DFT results

Calculations on Ag2Cr2O7 [C2/m] with DFT-r2SCAN yield an electron mass 7° off the [10−1] direction of 1.3 m0, an effective mass of electrons at an angle of 22° to the normal of the ab plane of 2.9 m0 and an electron effective mass along b of 4.8 m0.

Calculations on InAl2As3 [Cc] with r2SCAN+rVV10 yield an electron effective mass along b of 0.21 m0, an effective mass of conduction electrons along a direction inclined 31° to the reciprocal lattice vector a* of 0.23 m0 and an electron effective mass along a direction 31° from [001] of 0.36 m0.

Calculations on hexagonal Ca2Y3Si3O13 [P63/m, hexagonal] with DFT-r2SCAN yield an effective mass of electrons in the (001) plane of 16 m0 and an electron effective mass along c of 3.1 m0.

With r2SCAN+rVV10, we obtain for orthorhombic Na2HgOBr2 [Cmcm, orthorhombic] an electron effective mass along c of 0.46 m0, an electron effective mass along b of 0.60 m0 and an electron effective mass along a of 0.72 m0.